Simulation summary

crystal, symmetry, system, functional, remark, result
the gas-phase reaction AsH2(CF3) → AsH2 + CF3, -, -, a collision-limit estimate on r2SCAN-D4//PBE0-D3(BJ), not checked against measurements, "maximum possible log10 k∞ at 200 °C, k∞ in s⁻¹ -8.9; maximum possible log10 k∞ at 300 °C, k∞ in s⁻¹ -4.2; maximum possible log10 k∞ at 400 °C, k∞ in s⁻¹ -1.0"
"thermal ALD of PtSi on Si-terminated PtSi(011) (axes b < a < c) from Pt(MeCp)(CH3)3, then SiH2I2", -, "doses: 10 Pa for 2 s then 100 Pa for 10 s, with 5 s purges", a mean-field microkinetic model on r2SCAN+rVV10//rev-vdW-DF2 (worse than guessing on published processes), "this model missed its lab check; growth from the precursor alone may be false; the model has no sink for the precursor's carbon, so any that stays limits growth; saturation is unsure, as dense layers rebuild the surface; no growth of PtSi, with solid C favoured; that may be false, as this functional puts deposition too far uphill", net Pt atom uptake per ALD cycle at 300 °C 0.00 atoms/nm²; net Si atom uptake per ALD cycle at 300 °C 0.00 atoms/nm²
clean Ru(0001) surface, -, "Cl atom (in Cl3OW; bonded to W, and to Ru of the surface) of reacted WOCl4 (split into Cl3OW (on Ru) and Cl (on Ru)), adsorbed at an areal density of 0.99/nm²", PBEsol ΔSCF on r2SCAN+rVV10 geometries, not checked against measurements; other products may be lower, Cl 2p3/2 XPS chemical shift referenced to Cl bonded to W in the free WOCl4 molecule after addition of the adsorbate-free surface's work function -1.68 eV
molybdenum, Im-3m, "atomic F adsorbate on the (110)-oriented surface, non-reconstructed (5 4 -1) slab, steps ∥ [1-11], 11.5 Å terraces, 8.1 Å of step per F atom", GGA-PBEsol, not checked against measurements, "step-edge binding energy E_b (most favourable terrace site to most favourable step site, positive for attraction to the step) 0.66 eV; change in step energy per unit length on moving F from the terrace to the step -81 meV/Å; dilute-limit Boltzmann estimate of log10(best step site occupancy/best terrace site occupancy) at 25 °C 11.1; dilute-limit Boltzmann estimate of log10(best step site occupancy/best terrace site occupancy) at 200 °C 7.0; dilute-limit Boltzmann estimate of log10(best step site occupancy/best terrace site occupancy) at 400 °C 4.9"
interstitial hydrogen in amorphous indium gallium zinc oxide (In:Ga:Zn = 1:1:2), -, "q = -1, hydroxyl site: O coordinated by In (2.12 Å), In (2.17 Å), next O 1.88 Å away from H", r2SCAN meta-GGA, a learned potential made the glass; this method's wavenumbers just missed their lab check, O-H stretching vibration wavenumber without anharmonic correction 3416 cm⁻¹; R_O-H 0.981 Å; Bader net charge on hydrogen 0.60 e
interstitial oxygen in amorphous indium gallium zinc oxide (In:Ga:Zn = 1:2:1), -, "at a site where it rests at charge 0 as a peroxide ion, with O bonded to In at 2.11 Å, Zn at 2.11 Å, and O bonded to Ga at 1.85 Å, In at 2.32 Å, Fermi level at the conduction band minimum, against ½O2", DD-PBE0, "a learned potential made the glass; not checked against measurements, and a related check on crystals missed; a single hole may be bound too weakly; one site in one model", ΔE_f (charge -1) -0.28 eV
InP, F-43m, "under a constant hydrostatic tension of 2 GPa, in shear on (111) along [11-2], other stresses relaxed, stress and strain counted from the hydrostatic state", r2SCAN meta-GGA, -, "lowest vibrational frequency of a small supercell strained 35% in shear (rigid translations removed, imaginary shown as negative) 1.17 THz"
intermediate of the gas-phase ligand exchange MoF6 + Al(N(CH3)2)3 → Mo(N(CH3)2)F5 + Al(N(CH3)2)2F, -, "S = 0, new bonds formed and old bonds not yet broken", ωB97X-D3(BJ), -, Mo-F internuclear distance for the bond broken in going from reactants to products 2.17 Å; Mayer bond index of the Mo-F bond that the reaction cleaves 0.41; Al-N internuclear distance for the bond broken in going from reactants to products 1.99 Å; Mayer bond index of the Al-N bond that the reaction cleaves 0.52; Mo–N distance (bond formed in the reaction) 2.17 Å; Mayer bond order of the Mo–N bond formed in the reaction 0.79
diamond-cubic Ge, Fd-3m, "interstitial Ag, with the pure elements as reservoirs", HSE06 hybrid DFT, an unsure finite-size correction; a lower state may be missing; not checked against measurements, formation energy with the Fermi level at midgap 2.31 eV; preferred defect charge q with the electron chemical potential at mid-gap 1 e; formation energy in the +1 charge state with the Fermi level at the valence band maximum 1.94 eV
free-standing InSe monolayer with Br at the Se site, -, -, r2SCAN+rVV10, "depends on the cell's size; a lower bound, as the guest's own compounds aren't counted; not checked against measurements", "neutral defect formation energy under In-rich conditions, with μ_Br referenced to solid Br -0.10 eV; neutral defect formation energy under Se-rich conditions, with μ_Br referenced to solid Br 1.10 eV"
a (100) superlattice of rutile TiO2 and HfO2, -, "2 and 1 cation planes in turn, stress-free, space group Pnn2, the ideal rutile cell's axes", GGA-PBEsol, the same calculation in PBEsol on the r2SCAN+rVV10 structure missed its lab check; the rutile cell can't hold a distortion that may lower it, optical dielectric constant along the a axis 6.09; relative permittivity at optical frequencies for E ∥ b 6.16; clamped-ion dielectric constant in the c direction 6.60
bixbyite In2O3, Ia-3, "F on O's site next to N on O's site, charge +1, spin 1/2, about C1 symmetry, nucleus: N with 4 In at 2.11 to 2.54 Å, part of the defect and with the most spin", HSE06 hybrid DFT, -, N_p↑ − N_p↓ in the atom's PAW sphere 0.536 electrons